AuBi (Fm-3m) / r2SCAN+rVV10 / density of states at the Fermi level with spin-orbit coupling 0.49 per eV per atom
BaSr2CaPt (P4/mmm) / r2SCAN / mean atomic volume 45.2 Å³/atom
Rb4Mg3Cl10 (I4/mmm, #139) / r2SCAN with spin–orbit coupling / spin splitting of the valence band 0.00 meV / linear-in-k valence-band spin-splitting parameter 0.00 eV Å / spin splitting ΔCB 0.00 meV / linear spin-splitting coefficient of the conduction band 0.00 eV Å
Ca3Fe4V6O24 (P-1, #2) / r2SCAN+U / separation of the two highest valence bands in the VBM spin channel 0.01 eV
ScZr (Pmmn, #59) / r2SCAN / Sc-3d N(EF) per eV per Sc atom 1.16 / Zr-4d N(EF) per eV per Zr atom 1.18
BaIr2Ga9 (P6/mmm), 193Ir Mössbauer spectrum / r2SCAN / Ir isomer shift δ (vs. Ir metal) 0.26 mm/s
K2AgAs (Cmcm, #63) / r2SCAN+rVV10 / main component Vzz of the EFG tensor at K -1.16 ×10²¹ V/m² / asymmetry parameter η of the K EFG tensor 0.14 / unsigned quadrupole coupling constant (QCC) of K 1.69 MHz / highest zero-field quadrupole resonance frequency of the K nuclei 0.849 MHz / main component Vzz of the EFG tensor at Ag -20.5 ×10²¹ V/m² / asymmetry parameter η of the Ag EFG tensor 0.21
NbPd6Sn (P4/mmm, #123) / r2SCAN / bulk modulus B0 184 GPa
BaLa3Mg4 (Pmmm, #47) / r2SCAN / unscreened free-electron (Drude) plasma energy 2.74 eV / lowest principal unscreened plasma frequency 2.57 eV / lowest bulk plasmon energy 9.91 eV / plasmonic FOM (−Re ε/Im ε) at 633 nm 0.37 / solar-weighted absorptance of an optically thick sample 41 % / T_vis of a 10 nm film 30 %
Ga11O15N (P1, #1) / r2SCAN / hole eff. mass (17° from bc-plane normal) 1.4 m0 / effective mass of holes in a direction inclined at 13° to [1−11] 5.4 m0 / effective mass of holes in a direction inclined at 22° to [011] 45 m0
Fe8Al2Si (C2/m, #12) / r2SCAN / site-projected magnetic moment of Al -0.11 Bohr magnetons / site-projected magnetic moment of Si -0.10 Bohr magnetons
RbLaCl4 (Pnma, #62) / r2SCAN+rVV10 / calculated lowest direct bandgap 4.26 eV
Mn4Si5O15 (P-1, #2) / r2SCAN+U / mean atoms-in-molecules (AIM) charge on Mn 1.74 e / mean atoms-in-molecules (AIM) charge on Si 3.33 e / mean atoms-in-molecules (AIM) charge on O -1.58 e
YHf2Pt2 (I4/mmm, #139) / r2SCAN / intensity reflection coefficient at 450 nm 37 % / intensity reflection coefficient at 550 nm 46 % / intensity reflection coefficient at 633 nm 48 % / intensity reflection coefficient at 650 nm 50 %
Sr2FeAmO6 (Fm-3m) / r2SCAN+U / Fe–O nearest-neighbor distance 1.98 Å / Am–O nearest-neighbor distance 2.11 Å / Sr–O nearest-neighbor distance 2.89 Å
Sc2ZnAl2 (C2/m, #12) / r2SCAN / mean atoms-in-molecules (AIM) charge on Sc 1.42 e / mean atoms-in-molecules (AIM) charge on Zn -1.74 e / mean atoms-in-molecules (AIM) charge on Al -0.55 e